According to a mean-field microkinetic model on RPBE//rev-vdW-DF2 (worse than guessing on published processes), thermal ALD of MoSi2 on Si-terminated tetragonal MoSi2(112) from MoCl4, then SiHCl3, then H2 (doses: 10 Pa for 2 s then 100 Pa for 10 s then 100 Pa for 10 s, with 5 s purges) (remark: this model missed its lab check; some by-products' volatility is assumed; no growth of MoSi2; that may be false, as this functional puts deposition too far uphill) has a net growth per cycle (GPC) of Mo at 100 °C of 0.00 atoms/nm², a net growth per cycle (GPC) of Si at 100 °C of 0.00 atoms/nm², a net growth per cycle (GPC) of Mo at 300 °C of -0.027 atoms/nm² and a net growth per cycle (GPC) of Si at 300 °C of -0.055 atoms/nm². At the HISS level, a Ta interstitial defect (Taᵢ) in c-elemental silicon (total spin moment of 3 μB in the +2 charge state and 2 μB in the +1 charge state) (remark: the spin is unsure; from an extrapolated curve; such barriers missed their lab check, and real ones can be far lower) shows a classical e⁻ capture barrier (CCD curve crossing, q_initial = +2) of 1.59 eV. At the ωB97M(2)//PBE0-D3(BJ) level, the gas-phase reaction YCp2Cl → YCp2 + Cl (remark: not checked against measurements) shows a bond strength as the dissociation enthalpy at T = 298 K of 530.7 kJ/mol. At the PBEsol ΔSCF on r²SCAN+rVV10 geometries level, a C atom (in C4H13AlN; bonded to 3 H and N; one of 2 alike) of reacted AlH3(NEtMe2) (split into C4H13AlN (on Cu) and H (on Cu)) on clean (111) surface of copper (θ = 1.14 nm⁻²) (remark: not checked against measurements; other products may be lower; the hole is probably overscreened in this small cell) shows a core-level C 1s binding-energy shift (relative to C bonded to 3 H and N in gaseous AlH3(NEtMe2), after adding the adsorbate-free surface's work function) of -0.50 eV. According to hybrid DFT (HSE06), N on O's site in amorphous In-Zn oxide (In:Zn = 1:1) (at an O site originally bonded to In at 2.08 Å, In at 2.12 Å, In at 2.15 Å) (remark: a learned potential made the glass; not checked against measurements, and a related check on crystals missed; the RPA puts such levels lower in energy; one site in one model; may include the glass's own relaxation; includes a lasting rearrangement of the glass) has a (+/−) transition level below the conduction band of 0.88 eV. At the rev-vdW-DF2//r²SCAN+rVV10 level, the reaction O-H* + Ru(dmbd)(CO)3 → O-Ru(CO)3(dmbd·H)* (Ru(dmbd)(CO)3 = tricarbonyl(2,3-dimethylbutadiene)ruthenium) on amorphous MoO₃ with an OH density of 4.1 nm⁻², as a model of native Mo oxide (1.46 nm² supercell) (remark: r2SCAN+rVV10 missed its lab check on barriers; a lower path may exist; a structure isn't fully relaxed; an electron probably moves on adsorption; one patch of a glass that a learned potential made; the path was followed in a higher electronic state) shows an activation energy from the adsorbed state of 0.74 eV. According to ωB97M-V//ωB97X-D3(BJ), gaseous SiH2(CF3) (name: dihydrido(trifluoromethyl)silicon) has a Si 3p contribution to the hole orbital after ionisation without geometry relaxation of 74 %, a Si 3s contribution to the hole orbital after ionisation without geometry relaxation of 10 %, a H 1s contribution to the hole orbital after ionisation without geometry relaxation of 5 %, a contribution from outside the free atoms' occupied shells to the orbital emptied by vertical ionisation of 5 % and an rms radius of the hole orbital for vertical ionization of 1.6 Å. At the PBEsol + Boltzmann transport with a constant mean free path level, monoclinic Rh3 Te4 (C2/m) (r2SCAN-relaxed structure, b < c < a) (remark: not checked against measurements) shows an orbital contribution to the transverse MR ratio (3-axis avg., B·λ = 100 T·nm) of 2.3 %, an orbital contribution to the transverse MR ratio (3-axis avg., B·λ = 1000 T·nm) of 57 %, an orbital Δρ/ρ (B ∥ I, three-axis average, Bℓ = 100 T nm) of 1.4 % and an orbital Δρ/ρ (B ∥ I, three-axis average, Bℓ = 1000 T nm) of 28 %. At the HISS level, self-trapped holes (a peroxide at charge +2) in amorphous In-Ga-Zn oxide (In:Ga:Zn = 4:1:1) (mean over sites at the top of the valence band) (remark: a learned potential made the glass; not checked against measurements, and a related check on crystals missed) shows a (2+/0) transition level below the conduction band of 1.70 eV and a (2+/0) transition level above the valence band of 1.41 eV. At the transition-state theory on optB88-vdW//r²SCAN+rVV10 level, the reaction [C2H3O2]* + AlMe3 → Me* + [C2H3O2]AlMe2* (AlMe3 = trimethylaluminium) at a full inhibitor layer of acetic acid (bound by AcOH → C2H3O2* + ½ H2; 7.4 per nm²), less one molecule per cell, on bare tungsten(110) (at a gas pressure of 10 Pa, in a 1.48 nm² simulation cell) (remark: not checked against measurements; from a constrained structure, not a true saddle; with estimated vibrations) shows a log10(k/s⁻¹) from the adsorbed state at 250 °C of -12.0. According to B2GP-PLYP-D3(BJ)//ωB97X-D3(BJ), the gas-phase dissociative electron attachment e⁻ + Ge(NMe2)3 → Ge(NMe2)2 + NMe2⁻ (remark: not checked against measurements) has a 0 K thermochemical threshold energy of 0.62 eV. At the ωB97X-D3(BJ) level, the post-reaction complex in the gas-phase reaction of Al(CH₃)₃ with Si(OH)(OSiH₃)₃ to give Al(CH₃)₂(OH) and Si(CH₃)(OSiH₃)₃ (singlet; second reactant: a molecular model of a lone silanol; surface modeled: silica) shows a Si–C separation for the bond created by the reaction of 1.84 Å and a Mayer bond order of the Si–C bond formed in the reaction of 1.23.